First-principles data

| Formula | Symmetry | Theory | Result |
|---|---|---|---|
| triclinic manganese chromium vanadium oxide (Mn3Cr3V2O16) | #1 | r²SCAN+U | elastic constant (C44) 57.0 GPa; elastic constant (C55) 58.6 GPa; elastic constant (C66) 94.6 GPa; elastic constant (C14) 4.0 GPa; elastic constant (C15) 1.5 GPa; elastic constant (C16) -0.3 GPa |
| Bi2MoO6 | Pbca | r2SCAN | mean Bader charge (Bi) 2.01 e; mean Bader charge (Mo) 2.90 e; mean Bader charge (O) -1.15 e |
| monoclinic intermetallic Ti4Mn2In5 | #10 | r2SCAN | elastic constant (C11) 150 GPa; elastic constant (C12) 48.2 GPa; elastic constant (C13) 41.3 GPa; elastic constant (C22) 160 GPa; elastic constant (C23) 46.7 GPa; elastic constant (C33) 165 GPa |
| rhombohedral cesium silver antimonide (Cs3Ag3Sb2) | #166 | r²SCAN+rVV10 | elastic constant (C11) 30.1 GPa; elastic constant (C12) 13.6 GPa; elastic constant (C13) 13.8 GPa; elastic constant (C33) 37.7 GPa; elastic constant (C44) 9.2 GPa; elastic constant (C14) -4.9 GPa |
| monoclinic nickel ruthenium sulfide (NiRuS4) | #14 | r2SCAN | magnetic moment 0.0 μB/atom |
| monoclinic intermetallic Ag5Au4In | #12 | r2SCAN | states at the Fermi level per eV per atom of its element (Ag 4d) 0.042; states at the Fermi level per eV per atom of its element (Au 5d) 0.073; states at the Fermi level per eV per atom of its element (In 5s) 0.12; states at the Fermi level per eV per atom of its element (In 5p) 0.46 |
| orthorhombic intermetallic CoGaAl2 | #63 | r2SCAN | plasma frequency 3.07 eV; rms Fermi velocity 5.29 ×10⁵ m/s; resistivity times mean free path 31.4 ×10⁻¹⁶ Ω m²; lowest plasma frequency 2.77 eV; highest plasma frequency 3.25 eV; resistivity times mean free path along best axis 28.3 ×10⁻¹⁶ Ω m² |
| Rb2AcBiSe4 | P2/m | r²SCAN shifted to the HSE06 gap + SOC | refractive index at 589 nm (nearly perpendicular to the ab plane) 2.82; refractive index at 589 nm (at 7° from a) 3.16; refractive index at 589 nm (along b) 3.46 |